{"compound": "CuTi₅", "space_group": "Cmmm, no. 65", "system": "on the lattice of V5Cu", "method": "DFT (r2SCAN)", "DOS near E_F (about ±0.2 eV) [states/eV per atom]": 1.432}
{"compound": "InNi₄Ge₃", "space_group": "Im3̄m, no. 229", "method": "r²SCAN+rVV10", "DOS near E_F (about ±0.2 eV) [states/eV per atom]": 0.439}
{"compound": "PbSi₅C₂", "space_group": "Amm2, no. 38", "method": "DFT (LDA)", "DOS near E_F (about ±0.2 eV) [states/eV per atom]": 0.217}
{"compound": "tetragonal yttrium disilicide", "system": "+3% uniaxial strain along [100], other dimensions held", "method": "MVS", "DOS near E_F (about ±0.2 eV) [states/eV per atom]": 0.408}